ωB97M(2)//PBE0-D3(BJ) predicts that the gas-phase reaction Fe(CO)4(PF3) → Fe(CO)4 + PF3 (remark: this method missed its lab check; far from the other functionals; a ground state's spin is unsure) has a reaction enthalpy for bond cleavage at 298 K of 254.7 kJ mol⁻¹.

G0W0@r2SCAN + r2SCAN+rVV10 relaxation energies gives a bismuth dopant on a tungsten site in 2H-tungsten diselenide (remark: spin-orbit coupling matters here, and is left out; a lower state may be missing; not converged with the cell's size; not checked against measurements) a trap level E_t − E_v (0/-) of 0.56 eV.

r2SCAN meta-GGA predicts that an antimony dopant on a silicon site in β-silicon nitride (charge +1, atom: Si with 4 N at 1.71 to 1.75 Å, 3.0 Å from the defect) has a ground-state q_Bader(Si) of 3.09 e and a defect-induced change in the Bader charge on silicon of 0.01 e.

r2SCAN + Boltzmann transport with electron-phonon scattering predicts that cubic IrSn2 in Fm-3m (remark: this method missed its lab check on Hall coefficients for a constant mean free path) has a low-field Hall coefficient R_0 at T = 295 K of 2.75 ×10⁻¹⁰ m³/C and a phonon-limited Hall mobility μ_H at 295 K of 19 cm²/Vs.

HSE06 hybrid DFT gives an antimony dopant on an aluminum site in sapphire (alumina) (charge +1, spin 1/2, about C3 symmetry, nucleus: O with 3 Al at 1.89 to 2.03 Å and 1 Sb at 2.11 Å, 2.11 Å from the atom with the most spin, mean of 3 alike) (remark: this charge is never the stable one) an isotropic ¹⁷O HFCC of -28.9 MHz, an anisotropic part b of the ¹⁷O hyperfine interaction (A∥ = a_iso + 2b) of -7.84 MHz, a ¹⁷O quadrupole coupling constant of 2.72 MHz, a η_EFG of 0.72, a net spin within the atom's Voronoi cell of 0.044 electrons and a s-projected spin magnetization within the atom's PAW sphere of 0.003 electrons.

PW6B95-D3(BJ)//ωB97X-D3(BJ) gives the reactant complex of the gas-phase reaction Hf(MeCp)2(CH3)2 + HOSiH2OSiH2OH → Hf(OSiH2OSiH2OH)(MeCp)(CH3)2 + MeCpH (singlet; second reactant: a molecular model of a pair of neighbouring silanols; surface modeled: silica; MeCpH: 1-methylcyclopentadiene) (remark: not checked against measurements) a relative enthalpy at 298 K (vs. separated reactants) of -35.1 kJ mol⁻¹.

LAK on r2SCAN geometries predicts that an O atom (neighbours Ga at 1.85 Å (which has 5 O), Ga at 1.90 Å (4 O), Ga at 1.93 Å (3 O); 3.27 Å from the defect) at an O vacancy (charge +1; the missing O was bonded to 3 Ga; nearest metals Ga at 1.7 Å, Ga at 2.4 Å, Zn at 3.3 Å, Zn at 3.4 Å and Ga at 3.5 Å) in amorphous Ga-Zn oxide (Ga:Zn = 2:1) (remark: a learned potential made the glass; this form is never the stable one in HSE06) has a s-projected atomic spin population (PAW sphere) of 0.007 electrons and a spin-up minus spin-down p occupancy of the atom's PAW sphere of 0.053 electrons.

scalar-relativistic ωB97M-V predicts that an isolated Cl⁰–Kr⁰ atom pair (pair energy minus the sum of the isolated-atom energies, lowest state found) (remark: not checked against measurements) has an interaction energy at a separation of 1.8 Å of 6.420 eV, an interaction energy at a separation of 2 Å of 3.001 eV, an interaction energy at a separation of 2.2 Å of 1.319 eV, an interaction energy at a separation of 2.4 Å of 0.533 eV, an interaction energy at a separation of 2.6 Å of 0.184 eV and an interaction energy at a separation of 2.8 Å of 0.038 eV.

r2SCAN with half a core hole gives an O atom (of a hydroxyl; neighbours Zn at 1.94 Å (which has 4 O), In at 2.06 Å (5 O); H at 0.979 Å; 0.98 Å from the defect) at interstitial H (charge +1; as a hydroxyl; nearest metals Zn at 2.5 Å, Zn at 2.5 Å, Zn at 2.5 Å, In at 2.6 Å and In at 2.7 Å) in amorphous oxide with a metal composition of In:Ga:Zn = 2:1:2 (spectral broadening 1 eV, measured ZnO peak used as the energy calibration standard) (remark: such values missed their lab check; a learned potential made the glass; the structure isn't a minimum in HSE06) an oxygen K-edge photoabsorption onset (defined by σ reaching 0.25 Mb) of 533.06 eV, an O K-edge absorption centroid position in the 528–548 eV window of 540.42 eV, an energy of the 1st of 3 peaks in the oxygen K-edge X-ray absorption spectrum of 537.4 eV, an energy position of oxygen K-edge XANES peak 2 of 3 of 540.4 eV and a photon energy at the 3rd of 3 O K-edge absorption maxima of 543.8 eV.

RPBE-D3//r2SCAN+rVV10 gives SiMeCl3 adsorbed on hydroxylated monoclinic HfO2(-111), with 2.3 terminal OH and 2.3 bridging OH per nm² (undissociated, 0.76 molecules/nm²) (remark: not checked against measurements; at best metastable, as a reacted form is lower in r2SCAN+rVV10) an E_ad (negative values indicate attraction to the surface) of -0.89 eV.

r2SCAN meta-GGA gives an arsenic dopant on an oxygen site in orthorhombic disilicon dinitride oxide in Cmc2_1 (remark: this charge state isn't settled) a closest arsenic–silicon distance, charge state +1 of 2.21 Å and an As displacement from the ideal lattice site, charge state +1 of 1.08 Å.

ωB97X-D3(BJ) gives the product complex of the gas-phase ligand exchange WF6 + Zn(C2H5)2 → W(C2H5)F5 + Zn(C2H5)F (singlet) a Zn–F distance (bond formed in the reaction) of 2.04 Å and a Zn-F Mayer bond order (bond formed by the reaction) of 0.30.

PBEsol on r2SCAN geometries gives 1/2[1-10](111) slip in cubic cobalt disilicide in Fm-3m (narrowly spaced planes, interplanar spacing 0.77 Å) (remark: not checked against measurements) an unstable stacking energy, atoms relaxed only perpendicular to the fault plane of 3174 mJ/m².

ωB97M-V//ωB97X-D3(BJ) predicts that gaseous Ru(PhEt)(C4H6) (name: (butadiene)(ethylbenzene)ruthenium) (remark: not checked against measurements) has an ionisation energy (vertical) of 6.74 eV and an adiabatic ionization energy of 6.14 eV.

HSE06-D3(BJ)//r2SCAN+rVV10 predicts that the etch step PF3(g) → F (on 1 In and 1 Zn) + PF2 (on 1 O) (PF3 breaking its P-F bond) on bare amorphous InGaZnO4 (1.16 nm² cell) (remark: not checked against measurements; one patch of a glass that a learned potential made) has an activation barrier relative to the adsorbed reactants of 0.46 eV, a transition-state energy relative to the separated reactants of -0.17 eV, an activation energy of the reverse reaction of 1.21 eV and a ΔE‡_overall (maximum of E_j − E_i with state j after state i) of 0.46 eV.

transition-state theory with Eckart tunneling on ωB97M-V//ωB97X-D3(BJ) gives the gas-phase oxidative addition of HI to RhH(CO)3 to form RhH2I(CO)3 (remark: this method missed its lab check on rates; part of the path wasn't followed, so the barrier may be higher; overstated, as the saddle lies below the reactants; may be far slower at low pressure) a log10 of the ratio of reaction rate to collision rate at 100 °C in the high-pressure limit of -2.3, a log10 of the ratio of reaction rate to collision rate at 200 °C in the high-pressure limit of -2.7, a log10 of the ratio of reaction rate to collision rate at 300 °C in the high-pressure limit of -2.9 and a log10 of the ratio of reaction rate to collision rate at 400 °C in the high-pressure limit of -3.0.